Q: What does HSE give for trigonal Ti9Zn3C2N (P-3m1) (remark: doubtful: it includes the strain energy of another functional's geometry)?
A: The mixing energy relative to Ti3ZnN and Ti3ZnC in the Pm-3m structure is -2.164 meV atom⁻¹.